Task: estimate the r²SCAN result for a slab cut parallel to the (100) plane of potassium cuprate(III) (about 9 Å thick, with Cs for the outermost K).
Answer: calculated minimum direct energy gap 1.361 eV

Q: What does HSE06 give for the (10-10) surface plane of hexagonal YH3O3 (10.8 Å film)?
A: The calculated minimum direct energy gap is 5.385 eV.

Q: What does PBEsol give for a neutral V_C center (site 3 of 4) in M-carbon (C) (32-atom cell)?
A: The mean radial displacement of the defect's first coordination shell (positive outward) is 0.105 Å and the maximum displacement of a host atom from its unrelaxed position is 0.188 Å.

Task: estimate the r²SCAN result for a neutral H_i center in Mn3FeNi12 (Cmmm) (32-atom cell, from the pure elements).
Answer: ΔE_f 0.1 eV